Calculated properties

## freestanding (001)-oriented monoclinic Hf0.5Zr0.5O2 (P21/c) thin film with a thickness of 6 cation layers, ordered in alternate Hf and Zr planes, 1×2 simulation cell, zero adsorbate coverage
r2SCAN+rVV10 results
remark: not checked against measurements
vertical distance from cation layer 1 to cation layer 2, counted from the surface and averaged over the upper and lower faces: 2.622 Å
vertical distance from cation layer 2 to cation layer 3, counted from the surface and averaged over the upper and lower faces: 2.627 Å
vertical distance from cation layer 3 to cation layer 4, counted from the surface and averaged over the upper and lower faces: 2.627 Å

## freestanding ZrO2 membrane with (101) faces and 8 cation layers, derived from the polar oIII polymorph (Pca2_1), polar axis along c, 1×2 cell, F⁻ adsorption on the positive face and F-for-O substitution on the negative face, 3 of each per 74 Å² cell
r2SCAN+rVV10 results
remark: not checked against measurements
interlayer spacing between cation layers 1 and 2 (numbered from the positively polarized surface): 1.625 Å
interlayer spacing between cation layers 2 and 3 (numbered from the positively polarized surface): 1.897 Å
interlayer spacing between cation layers 3 and 4 (numbered from the positively polarized surface): 1.756 Å
interlayer spacing between cation layers 4 and 5 (numbered from the positively polarized surface): 1.857 Å
interlayer spacing between cation layers 5 and 6 (numbered from the positively polarized surface): 1.788 Å
interlayer spacing between cation layers 6 and 7 (numbered from the positively polarized surface): 1.892 Å

## a free-standing (001) film of 6 cation layers cut from antipolar orthorhombic (Pbca) HfO2, indexed on a 10.0 × 5.2 × 5.0 Å cell, with 5 H2O taken up on each face per 52 Å² cell
r2SCAN+rVV10 results
remark: not checked against measurements
vertical distance from cation layer 1 to cation layer 2, counted from the surface and averaged over the upper and lower faces: 2.331 Å
vertical distance from cation layer 2 to cation layer 3, counted from the surface and averaged over the upper and lower faces: 2.556 Å
vertical distance from cation layer 3 to cation layer 4, counted from the surface and averaged over the upper and lower faces: 2.531 Å